At the r²SCAN+rVV10//rev-vdW-DF2 level, CH2C(C)CHC* dissociation into CH2CCHC* and C* on Ru(0001) with 9.8 preadsorbed O atoms per nm² (slab area 1.02 × 10⁻¹⁴ cm² per cell) (remark: the same calculation in rev-vdW-DF2 missed its lab check on clean surfaces' barriers; the barrier may be too high, as the path starts above the reactants' lowest state) shows an energy of the transition state less that on the clean surface, both relative to the gas of 2.53 eV.
According to rev-vdW-DF2, the reaction MoH2Cp2* → MoH2(Cp)* + (Cp)* on Mo(110) precovered with 1.7 (Cp) per nm² (slab area 1.75 × 10⁻¹⁴ cm² per cell) (remark: this method missed its lab check on clean surfaces' barriers; the barrier may be far too high, as the path may not begin at the reactant's lowest pose; the clean surface was searched harder than the layer; the clean surface's value is doubtful) has an energy of the transition state less that on the clean surface, both relative to the gas of 1.18 eV.